Calculated properties

Sc₂SeS₂ (space group Immm), N_{Se}, in the growth that favours it most by r²SCAN with HSE06 band edges (remark: further charges may be stable) => ΔH_f (E_F = E_VBM + E_g/2) 2.58 eV
B2SeS2 (space group I41md), (100) surface, ending in B (out of BS) over S (out of BS) and B2Se2S2 by r2SCAN => filled surface-state level above E_v 0.71 eV, lowest empty surface level below the bottom of the conduction band 0.70 eV, scalar surface stress ½ Tr f (positive if tensile) -2.0 N/m
Hf₀.₂₅Sc₀.₇₅Al₃ (space group Pm3̄m), random solid solution by r2SCAN => formation enthalpy -0.47 eV per atom
Hf2RhIrAs2 (space group Pm), N on As's site, site 1b at 0.12 0.5 0.88 by r²SCAN with HSE06 band edges => N_unpaired (q = 0) 0.00, N_unpaired (q = -1) 1
TaCuRb₂Se₄ (space group Fddd), F_{Se} by r²SCAN+rVV10 with HSE06 band edges => zero-phonon transition energy for hole capture by the q = 0 defect 1.70 eV, d_FC (hole capture, initial charge state 0) 0.61 eV, average phonon energy ⟨ħω⟩ for hole trapping at a defect of charge 0 23 meV, Huang–Rhys factor S (lower bound, hole capture, q = 0) 27.0, classical barrier ΔE_b for non-radiative hole capture in the 0 charge state 0.48 eV, PL peak position for radiative hole capture by the 0 charge state 1.09 eV
GaCsSe₃ (space group P2₁/c), Br_{Se}, site 4e at 0.5 0.67 0.69, in the growth that favours it most by r²SCAN+rVV10 with HSE06 band edges (remark: further charges may be stable) => ΔH_f (E_F = E_VBM + E_g/2) 1.11 eV
ZnSiAsP (space group I2₁2₁2₁), Co_{Zn} by HSE06 => acceptor ionization energy (0/-) 1.34 eV, transition level ε(0/-) measured down from the CBM 0.47 eV
Mg0.625Zn0.375Se (space group P63mc), random alloy by HSE06 => theoretical band-gap energy (incl. SOC) 3.06 eV, theoretical bowing constant of the band gap 0.30 eV
Pt₃NiY₂Ge₄(100) slab (space group P4̄m2), top layer YNiPtGe₂, then YPt₂Ge₂ by r2SCAN => vacuum work function 4.18 eV
IrAl₂In₂Ba₅O₁₃Cl(0001) slab (space group P6₃/mmc), top layer a half layer of BaOCl, then Al by r2SCAN => m_loc of the uppermost Ir sites 0.80 Bohr magnetons
CaSrSe₂ (space group P4/nmm), Tm_{Ca}, in the growth that favours it most by r²SCAN+rVV10 with HSE06 band edges (remark: further charges may be stable) => ΔH_f (E_F = E_VBM + E_g/2) -1.00 eV
dibarium silicide (Ba₂Si) (space group Pnma), Na_{Ba}, site 4c at 0.15 0.25 0.58 by HSE06 => acceptor ionization energy (0/-) 0.00 eV, transition level ε(0/-) measured down from the CBM 0.30 eV